| Crystal | Symmetry | System | Method | Remark | Result |
|---|---|---|---|---|---|
| Ca4Ni3C4N | #12 | (201) surface | RPBE | - | adsorption energy of H by RPBE -0.838 eV; adsorption energy of CO by RPBE -1.31 eV; adsorption energy of H less that of CO by RPBE 0.47 eV |
| InSbBr6 | #5 | - | HSE06 | - | calculated least direct gap 3.35 eV |
| NdTh2N3 | #70 | (102) surface | r²SCAN | - | work function 2.30 eV |
| Sc8MoSi7O28 | #8 | - | r2SCAN0 | the magnetic order is undecided | largest atomic moment 0.94 μB; magnetisation 0.05 T |
| Ca2ZrO4 | #91 | - | HSE06 | - | calculated band gap 5.84 eV |
| monoclinic As2Se3 | P21/c | Pd on As's site | the study of a defect (r2SCAN+rVV10, against HSE06's band edges) | - | defect's formation energy in mid-gap, under the growth that favours it 1.51 eV |
| rocksaline MgMoN2 | - | (10-14) surface | GGA-PBEsol | - | surface energy 2.85 J/m² |
| AgPS | #60 | - | r²SCAN | - | density 4.54 g/cm³; energy above competing phases 22 meV/atom; cohesive energy 3.24 eV/atom |